Calculated properties

Compound, Symmetry, System, Method, Result
Sr2Zn7Al, P-4m2, "neutral Zn vacancy (site 4 of 5), 30-atom cell, from the pure elements", r2SCAN+rVV10, E_f 1.18 eV
Y3Te2Se, I4/mmm, "(110) surface, 11.8 Å film", r2SCAN, electron work function 3.01 eV
A15 SnV3, -, -, r2SCAN, DOS within ~0.4 eV of EF 1.268 states/eV per atom
Cs5AgBr4 (cesium silver bromide), I4/mmm, -, r2SCAN, atomic volume 49.9 Å³ per atom